HSE06 on r2SCAN geometries gives an O atom (bonded to 2 In and 2 Zn; 2.75 Å from the defect) at an O vacancy holding one H (charge -1; as H on metal; the missing O was bonded to 2 In and 2 Zn; nearest metals Zn at 2.1 Å, Zn at 2.2 Å, In at 2.5 Å, In at 2.5 Å and In at 3.2 Å) in amorphous oxide of In and Zn in the atomic ratio 2:1 (remark: such values missed their lab check; a learned potential made the glass; the structure isn't a minimum in HSE06; it may ionize in a larger cell; metals trap two of the electrons, and in HSE06 such forms are almost never as stable as charge +1; includes a lasting rearrangement of the glass) an electric quadrupole coupling constant C_Q of the O-17 nucleus of 2.38 MHz.
DD-r2SCAN + one-dimensional multiphonon theory with HSE06 coupling predicts that C on Si's site next to Mg on Si's site in 4H-SiC (space group P63mc) (on the quasi-cubic site of Si and the quasi-cubic site of Si, net spin 1 μB at charge -1 and 0 μB at charge -2) (remark: from an extrapolated curve; other routes probably dominate; such values missed their lab check badly, and real capture can be far faster) has a direct multiphonon hole capture cross-section at 300 K, charge state -2 of 1.8e-18 cm².